r2SCAN+U+rVV10 predicts that TlFe(CO3)(SeO3) (#159) has a shear modulus of 23 GPa and a Young's modulus of elasticity of 60 GPa.
DFT (r2SCAN) gives rocksaline MgWN2 a crystallographic density Dx of 9.92 g/cc and a cohesive energy of the solid of 5.80 eV per atom.
r2SCAN+U predicts that LiTi7V7O24(SO4) (P1) has a largest atomic magnetic moment of 1.56 Bohr magnetons, a magnetic polarization J of 0.32 T and an energy advantage of parallel spin alignment over the best alternative arrangement of 1 meV per magnetic atom.
DFT (r2SCAN) gives TaSbO4F2 (#164) a magnetic moment per atom of 0.00 μB/atom.
DFT (r2SCAN) predicts that magnesium selenide (#65) has a magnetic moment per atom of 0.00 μB/atom.
DFT (r2SCAN) gives Mn2Pd5In (#55) a magnetic moment per atom of 1.17 μB/atom.
DFT (r2SCAN) gives BaEr3Co7Si7 (#129) a mean atomic volume of 16.1 Å³/atom.
r2SCAN+rVV10 gives Sr5Ta6O20 (#4) a magnetic moment per atom of 0.00 μB/atom.
DFT (r2SCAN) predicts that Sc8ThGe2S8 (#5) has a bulk modulus K of 86 GPa.
DFT (r2SCAN) gives Be2SnSiAs4 (#7) an energy relative to competing phases of 31 meV/atom.
r2SCAN+rVV10 gives TlAgCd2Se4 (#31) a bulk modulus K of 51 GPa.
DFT (r2SCAN) predicts that Sc4Rh3Sn (#123) has a bulk modulus K of 125 GPa.
DFT (r2SCAN) gives AcIrSe3 (Pnma) a theoretical direct band gap of 0.93 eV.
QSGW with the vertex gives Ca2CdO3 (#164) a QP energy gap at the vertex-corrected QSGW level of 5.32 eV and a minimum direct band gap from QSGW with vertex corrections of 5.57 eV.
r2SCAN+rVV10 gives NaBa6Nb(BO3)6 (#148) a mean atomic volume of 13.9 Å³/atom.
r2SCAN+rVV10 gives 3R-molybdenum(IV) telluride a shear modulus of 27 GPa and a Young's modulus of elasticity of 66 GPa.